Within GGA-PBEsol, anatase-phase TiO$_2$ with 1 Y substituted for Ti and 1 H inserted interstitially in a cell of 8 formula units (most favorable arrangement found, P1 symmetry, no external stress) (remark: not checked against measurements) is found to have a calculated band gap of 2.23 eV.
Li-Ta co-doped wurtzite AlN with 8.33% Li and 8.33% Ta on the cation sites (fully relaxed, single Al$_{40}$Li$_4$Ta$_4$N$_{48}$ SQS) was studied in GGA-PBEsol (remark: the same calculation in HSE06 missed its lab check), where its calculated band gap (counting any defect levels) equals 0.88 eV.